Calculated properties

Compound	Symmetry	Functional	Result
BaCdPF	P4/nmm	r²SCAN shifted to the HSE06 gap	refractive index at 589 nm (across c) 3.01; refractive index at 589 nm (along c) 2.71
Li2Sr3Si2	Pbcm	r²SCAN shifted to the HSE06 gap	refractive index at 589 nm (along a) 5.29; refractive index at 589 nm (along b) 3.94; refractive index at 589 nm (along c) 3.82
Ba2Be2UO6	R-3m	r²SCAN+U shifted to the HSE06 gap	refractive index at 589 nm (across c) 1.96; refractive index at 589 nm (along c) 1.97
RbTcF5	C2/c	r²SCAN shifted to the HSE06 gap	refractive index at 589 nm (along c) 1.54; refractive index at 589 nm (along a) 1.57; refractive index at 589 nm (along b) 1.57
Ni(O2)2F2	Pca21	r²SCAN+rVV10 shifted to the HSE06 gap	refractive index at 589 nm (along a) 1.93; refractive index at 589 nm (along b) 1.66; refractive index at 589 nm (along c) 1.89
HfH2Se	R3m	r²SCAN shifted to the HSE06 gap	refractive index at 589 nm (across c) 3.09; refractive index at 589 nm (along c) 3.64
NaPbRhF6	P42nm	r²SCAN shifted to the HSE06 gap	refractive index at 589 nm (across c) 1.67; refractive index at 589 nm (along c) 1.69
Cu2MnSiS4	I-42m	r²SCAN shifted to the HSE06 gap	refractive index at 589 nm (across c) 2.63; refractive index at 589 nm (along c) 2.66
ordered Bi2Te1.5Se1.5	R3m	r²SCAN shifted to the HSE06 gap + SOC	refractive index at 589 nm (across c) 4.76; refractive index at 589 nm (along c) 5.67
CsBaVS4	P21/m	r²SCAN+rVV10 shifted to the HSE06 gap	refractive index at 589 nm (at 35° from c) 2.38; refractive index at 589 nm (along b) 2.54; refractive index at 589 nm (at 15° from a) 2.56
YB12H12	C2/c	r²SCAN shifted to the HSE06 gap	refractive index at 589 nm (at 14° from c) 2.03; refractive index at 589 nm (at 13° from a) 2.03; refractive index at 589 nm (along b) 2.10
Ca4NiCo3Si8O24	P1	r²SCAN+U shifted to the HSE06 gap	refractive index at 589 nm (at 33° from a) 1.72; refractive index at 589 nm (at 47° from b) 1.74; refractive index at 589 nm (at 45° from c) 1.75